DFT results

At the HSE level, Ga at the In position (Ga_In) (site 4 of 6) in In3As2Sb [P1] (sublattice concentration 1/12) (remark: doubtful: the step to a band edge, which was taken from another method's bands, may not hold here) shows a calculated energy gap between occupied and unoccupied states of 0.117 eV.

According to r2SCANh, P at the Se position (P_Se) (site 2 of 2) in Sn2S3Se [P3m1] (dopant: P, 16.7%) has a calculated energy gap between occupied and unoccupied states of 0.000 eV.

At the GGA-PBE level, Pb at the Bi position (Pb_Bi) in bismuth antimonide [P21/m] (dopant: Pb, 6.25%) shows a calculated energy gap between occupied and unoccupied states of 0.000 eV.

According to PW91, neutral H in an interstitial position (H_i) in manganomanganic oxide [I41/amd] (28-atom supercell) (remark: doubtful: the moment doesn't fit the electron count, so bands are partly filled on this k-mesh) has a calculated energy gap between occupied and unoccupied states of 0.000 eV.

According to HSE06@PBE, a neutral O vacancy (V_O) (site 1 of 2) in Na2LiN3O6 [Cm] (24-atom supercell) has a calculated energy gap between occupied and unoccupied states of 2.607 eV, a net spin magnetisation per cell of 2 μB and a maximum spin magnetic moment on a single atom of 0.489 μB.

At the GGA-PBE level, Sb substituting for Te (next to 2 Hg and 2 Zn) in HgZn3Te4 [Amm2] (25% Sb) shows a calculated energy gap between occupied and unoccupied states of 0.000 eV.

At the rev-vdW-DF2 level, a neutral Te-on-Sb antisite in hexagonal Ge2Sb2Te5 [P-3m1] (36-atom cell) shows a calculated energy gap between occupied and unoccupied states of 0.000 eV.

At the GGA-PBEsol level, Tl2ZnGeSe4 [I-42m] shows a calculated energy gap between occupied and unoccupied states of 0.166 eV and a calculated maximum bandgap in the neighbourhood of the Fermi energy of 0.233 eV.

At the LDA level, a neutral Ga vacancy (V_Ga) in Ga2Al2SbPAs2 [Fmm2] (32-atom supercell) shows a calculated energy gap between occupied and unoccupied states of 0.000 eV.

According to GGA-PBEsol, ScAu2InO4 [P-3m1] has a calculated energy gap between occupied and unoccupied states of 0.096 eV.

At the HSE06@PBE level, a neutral Ge antisite on the Si site (Ge_Si) (site 1 of 2) in SnGeSiN4 [Pm] (28-atom supercell) shows a calculated energy gap between occupied and unoccupied states of 2.919 eV.

According to GGA-PBE, Sn substituting for In in In2PSb [P-4m2] (6.25% Sn) has a calculated energy gap between occupied and unoccupied states of 0.000 eV.